* Pt5TlSi (P4/mmm, tetragonal), r²SCAN geometry: r²SCAN+SOC ballistic conductance per area (across the (001) plane) 0.361 ×10¹⁵ S/m², ballistic conductance per area (across the (100) plane) 0.525 ×10¹⁵ S/m², ballistic conductance per area (across the (110) plane) 0.519 ×10¹⁵ S/m², ballistic conductance per area (across the (101) plane) 0.493 ×10¹⁵ S/m², ballistic conductance per area (across the (111) plane) 0.507 ×10¹⁵ S/m²
* RuH2(PF3)2* → RuH(PF3)2* + H* on Ru(0001): r²SCAN+rVV10//rev-vdW-DF2 (remark: the same calculation in rev-vdW-DF2 missed its lab check; a ligand is bound by another atom than usual) activation barrier from the adsorbed reactant 0.16 eV
* bare molybdenum (110) facet, etch step CH3F(g) → CH3 (on 3 Mo) + F (on 3 Mo) (CH3F breaking its C-F bond), periodic surface cell, 1.12 nm² in area: rev-vdW-DF2//r²SCAN+rVV10 (remark: not checked against measurements; its electronic state is in doubt) activation barrier (from the adsorbed state) 0.76 eV, overall barrier (largest rise from any state to a later one) 0.76 eV
* shorted capacitor of wurtzite Al0.67Sc0.33N (0001) on Ti-ended TiN(111) and under Al(111), 8 cation planes thick, ordered alloy with zigzag chains of the rarer cation, rock-salt TiN and fcc Al strained to fit the film, abrupt single-domain model: r²SCAN+rVV10 (remark: not checked against measurements; the bottom electrode is strained by up to 5.6%; an electrode reconstructed) difference between the polarities in the two interfaces' mean electron barrier (polarized up minus down) -0.62 eV, energy difference between the polarities (polarized up minus down) -0.60 J/m², voltage on the top electrode that makes both polarities equally stable (to first order) 0.27 V
* rock-salt ZrN (Fm-3m, cubic), Ru_Zr: RPBE (remark: not checked against measurements) isotropic principal value of the elastic dipole (positive if it expands the crystal) -5.5 eV
* monoclinic HfO2 (P21/c), Sr on Hf's site, net spin 1 μB at charge -1 and 0 μB at charge -2: r2SCAN (remark: one charge is never the lowest (negative U); such values missed their lab check) effective phonon energy (charge -1, along the -1/-2 configuration coordinate) 24 meV, relaxation energy (charge -2, from the geometry of charge -1) 1.40 eV, Huang Rhys factor (charge -2, from the geometry of charge -1) 44, effective phonon energy (charge -2, along the -1/-2 configuration coordinate) 27 meV, emission width at 0 K (electron capture at charge -1) 0.59 eV
* Si(111), with one H on each top Si atom, after replacing 2.6 H per nm² by I, reaction H(surface) + 1/2 I2(g) → I(surface) + 1/2 H2(g), 1.15 nm² cell: rev-vdW-DF2//r²SCAN+rVV10 (remark: r2SCAN+rVV10 missed its lab check on metals) mean reaction energy (from zero up to this coverage) -1.01 eV
* amorphous InGaZnO4 of low density (5.53 g/cm³), O atom (bonded to 2 Ga and 1 Zn; 2.84 Å from the defect) at an O vacancy holding one H (charge +1; as H on metal; the missing O was bonded to 3 In and 1 Ga; nearest metals Ga at 1.9 Å, In at 2.3 Å, In at 2.4 Å, In at 2.5 Å and In at 3.0 Å): r2SCAN (remark: such values missed their lab check; a learned potential made the glass) quadrupole coupling C_Q of ¹⁷O 4.81 MHz, field-gradient asymmetry η 0.58
* reaction TiCpCl3* → TiCpCl2* + Cl* on Si-terminated C54-TiSi2(111) precovered with 18.4 Si per nm², slab area 1.36 × 10⁻¹⁴ cm² per cell: optB88-vdW//rev-vdW-DF2 (remark: the same calculation in rev-vdW-DF2 missed its lab check on clean surfaces' barriers; the surface itself rearranges; the layer rearranges into a lower form than its reference; an adsorbed state may be short-lived; the layer is metastable; only an estimate, as no saddle converged; a reactant or product has no intact minimum) reverse activation barrier from the separately adsorbed products 1.68 eV
* single gas-phase pair of neutral O and Sb atoms, pair energy minus the sum of the isolated-atom energies, lowest state found: scalar-relativistic MP2 (remark: not checked against measurements) interaction energy (1.1 Å apart) 39.44 eV, interaction energy (1.2 Å apart) 21.25 eV, interaction energy (1.3 Å apart) 9.916 eV, interaction energy (1.4 Å apart) 3.082 eV, interaction energy (1.5 Å apart) -0.880 eV, interaction energy (1.6 Å apart) -3.038 eV
* one F atom replacing one O atom in amorphous In-Ga-Zn oxide (In:Ga:Zn atomic ratio 2:1:2), O site, originally CN = 4 with r(Zn–O) = 2.03, 2.08 Å and r(In–O) = 2.11, 2.25 Å: HSE06 (remark: a learned potential made the glass; not checked against measurements; one site in one model; includes a lasting rearrangement of the glass) reaction energy of filling the O vacancy (negative if favourable) (from ½F2, charge 0 when empty and +1 when filled, Fermi level at the conduction band minimum) -4.52 eV, reaction energy of filling the O vacancy (negative if favourable) (from ½F2, charge +2 when empty and +1 when filled, Fermi level at the conduction band minimum) -3.87 eV
* Al_i diffusion along the Σ3 (112)[1-10] symmetric tilt boundary in IrAl (CsCl type): PBEsol (remark: not checked against measurements; a path might leave an antisite behind; may depend on the cell's width) migration barrier (along [11-1]) 1.25 eV, migration barrier in the easiest direction minus the bulk's 0.46 eV, migration barrier in the easiest direction minus the bulk's, plus the segregation energy -2.62 eV
* V_O with 2 added F near the a-HfO2/a-InGa3Zn2O8 interface, in the amorphous HfO2, 0.1 Å away from interface 2: TASK (remark: one site in one model; shallow levels aren't counted; includes a wider rearrangement of the stack) stable charge with the Fermi level at the VBM of amorphous InGa3Zn2O8 2 e, stable charge with the Fermi level at the CBM of amorphous InGa3Zn2O8 0.00 e
* hydroxylated (111) surface of bixbyite Y2O3 with a bridging OH density of 3.1 nm⁻², band of the bend of OH bonded to three Y (the lower in wavenumber of 2 such; 6 modes per cell), computational cell 1.9 nm² in area: PBEsol (remark: not checked against measurements) infrared intensity (per cell, field normal to the surface) 15 km/mol
* EtSH adsorbed on α-cristobalite SiO2(101) with 4.9 Si-CH3 per nm², coverage 0.61 per nm², intact: rev-vdW-DF2//r²SCAN+rVV10 (remark: not checked against measurements) adsorption energy (negative if bound) -0.31 eV
* boron-doped germanium (Fd-3m) with a substitutional dopant concentration of 6.8×10²⁰ cm⁻³ (1.56 at.%), periodic dopants in the neutral charge state, undoped r2SCAN lattice vectors, spin-orbit effects omitted, bottom of the conduction band taken at L: HSE06 on r²SCAN geometries (remark: this method missed its lab check; the band edge that is followed isn't the host's outermost in this method) computed change in the band gap (undoped host with as many holes in jellium) -0.015 eV
* CH3Cl adsorbed on Si-terminated TiSi(210) (axes b < c < a): detailed balance with unit sticking on optB88-vdW//rev-vdW-DF2 (remark: the same calculation in rev-vdW-DF2 missed its lab check on binding energies) log10 of the desorption rate constant in s⁻¹ (200 °C) 7.8, log10 of the desorption rate constant in s⁻¹ (300 °C) 9.0, log10 of the desorption rate constant in s⁻¹ (400 °C) 9.9
* an isolated pair of neutral Ne and Xe atoms, lowest electronic state found, relative to the separate atoms: scalar-relativistic MP2 (remark: the same calculation in r2SCAN missed its lab check on noble gases' repulsion below 80 eV; less sure, as one determinant describes the pair poorly) interaction energy (0.45 Å apart) 1424.4 eV
* gas-phase dissociative electron attachment e⁻ + AlMeCl2 → AlMeCl + Cl⁻: CCSD(T)//ωB97X-D3(BJ) (remark: not checked against measurements) thermochemical threshold energy at 0 K 1.59 eV
* OH adsorbed on bare Ni(111), coverage 1.20 per nm², intact: r²SCAN+rVV10 net Bader charge on the adsorbate -0.58 e, work function change on adsorption -0.50 eV, magnitude of the adsorbate's Hirshfeld spin moment 0.09 μB
* corundum (Al2O3), W_Al, lowest-energy structure taken separately for each charge: HSE06 (remark: the supercell may bias an open shell's anisotropy; not checked against measurements) lowest principal value of the elastic dipole (positive if it expands the crystal) (charge 0) 13.9 eV, middle principal value of the elastic dipole (positive if it expands the crystal) (charge 0) 16.4 eV, highest principal value of the elastic dipole (positive if it expands the crystal) (charge 0) 16.4 eV
* OH-covered Cu2O(100) (5.6 bridging OH per nm²), a model for native Cu oxide, reaction [C6H6N]* + MoCl5 → Cl* + [C6H6N]MoCl4 at a full inhibitor layer of aniline (bound by aniline + OH* → C6H6N* + H2O; 4.2 per nm²), 1.43 nm² of surface per supercell: r²SCAN+rVV10 (remark: not checked against measurements; a surface atom is drawn up, over an unknown barrier; in the adsorbed product the ligand only bridges to the surface; other bonds change too) reaction energy (from the separated reactants to the adsorbed products) 0.11 eV
* pristine tungsten (110) substrate, C atom (in C2H6N; bonded to 3 H and N; one of 2 alike) of the adsorbed product of the step SiMe3(NMe2) → SiMe3* + NMe2*, adsorbed at an areal density of 0.88/nm²: RPBE ΔSCF on r²SCAN+rVV10 geometries (remark: its lab check passed, but had no case like this; the product may have lower forms) core-level C 1s binding energy (from the Fermi level, calibrated to one measured line) 285.29 eV
* a Ge dangling bond (backed by three Ge) near the interface of GeO2 on Ge(001) (model 2), 0.0 Å into the Ge from interface 2, Fermi level at the VBM of Ge, against H2 molecules: HSE06 (remark: one site in one model; not checked against measurements) formation energy from the H-passivated site (charge +1) 1.12 eV, formation energy from the H-passivated site (charge 0) 0.75 eV, formation energy from the H-passivated site (charge -1) 0.77 eV
* a free-standing (110) film of 12 cation layers cut from tetragonal (P42/nmc) ZrO2, indexed on a 3.6 × 3.6 × 5.2 Å cell, bare: r²SCAN+rVV10 (remark: not checked against measurements; it may have no barrier to the lower form; only metastable) mean bond length in cation layer 1 (counted from the surface, mean of both faces) 2.059 Å, mean bond length in cation layer 2 (counted from the surface, mean of both faces) 2.133 Å, mean bond length in cation layer 3 (counted from the surface, mean of both faces) 2.171 Å, mean bond length in cation layer 4 (counted from the surface, mean of both faces) 2.170 Å, mean bond length in cation layer 5 (counted from the surface, mean of both faces) 2.163 Å, mean bond length in cation layer 6 (counted from the surface, mean of both faces) 2.157 Å
* TiN(111), with a full layer of O in the places of the next N, and H on one O in three, reaction O-H* + Si(nPr)(OMe)3 → O-Si(nPr)(OMe)2* + MeOH (Si(nPr)(OMe)3 = trimethoxy(propyl)silane), 0.93 nm² cell: optB88-vdW//r²SCAN+rVV10 (remark: r2SCAN+rVV10 missed its lab check on barriers) transition-state energy (relative to the separated reactants) -0.42 eV
* NH2/H-terminated AlN(10-10) (one NH2 on each surface Al, one H on each surface N), band of the antisymmetric N-H stretch of weakly hydrogen-bonded NH2 bonded to Al (6 modes per cell) at the reacting site before the step N-H* + HfCl4 → N-HfCl3* + HCl, computational cell 0.9 nm² in area: rev-vdW-DF2 harmonic wavenumber (intensity-weighted mean) 3443 cm-1
* bixbyite In2O3 (Ia-3, cubic), O_i-Ti_In pair, charge 0, spin 1/2, on the In site with 6 O at a mean 2.19 Å, about C1 symmetry, nucleus: O with 1 Ti at 1.95 Å, 1 O at 2.04 Å and 2 In at 2.12 to 2.23 Å, 2.04 Å from the atom with the most spin: r²SCAN on HSE06 geometries (remark: this charge is never the stable one; in a test radical the isotropic part was over 25% off the all-electron value) isotropic ¹⁷O hyperfine coupling a -92.7 MHz, axial ¹⁷O hyperfine coupling b (A∥ = a + 2b) -72.7 MHz
* wurtzite GaN with Mg on 8.33% of the cation sites and Ti on 8.33% of the cation sites, stress-free, one quasi-random Ga40Mg4Ti4N48 cell: r²SCAN+rVV10 (remark: the same calculation in HSE06 missed its lab check) computed band gap (counting any defect levels) 2.1 eV
* amorphous In-Ga-O with In:Ga = 1:1, mean spectrum of 8 random O atoms, pristine, quenched model 3, 1 eV broadening, energies calibrated against the measured ZnO peak: r²SCAN with half a core hole (remark: such values missed their lab check; a learned potential made the glass) onset of the O K-edge absorption (where the cross-section reaches 0.25 Mb) 531.97 eV, centroid of the O K-edge absorption (over 528 to 548 eV) 538.91 eV, peak energy of the O K-edge absorption (1st of 4 peaks) 534.8 eV, peak energy of the O K-edge absorption (2nd of 4 peaks) 537.2 eV, peak energy of the O K-edge absorption (3rd of 4 peaks) 539.7 eV, peak energy of the O K-edge absorption (4th of 4 peaks) 546.5 eV
* clean (111) surface of copper, tricarbonyl(trimethylenemethane)ruthenium adsorbed on a full inhibitor layer of 2,2,6,6-tetramethyl-3,5-heptanedione (enol) (bound by Hthd → C11H19O2* + ½ H2; 1.3 per nm²), less one molecule per cell,, 1.48 nm² of surface per supercell: r²SCAN+rVV10 (remark: the inhibitors move aside, over an unknown barrier) shortest distance from the molecule's C to the surface's Cu 2.14 Å, height of the precursor's Ru above the undisturbed layer's top heavy atom -2.7 Å, net Bader charge of the adsorbed molecule -0.67 e
* SiO2 on Si0.75Ge0.25(110) strained to Si, Si dangling bond (backed by three Si, a centre of the Pb family) near the interface, 0.9 Å into the Si0.75Ge0.25 from interface 1, total charge 0, reaction: Si• + HCl → Si-Cl + H: r²SCAN+rVV10 (remark: one path at one site in one model; the released atom ends up bonded, not free; not checked against measurements) forward barrier 0.18 eV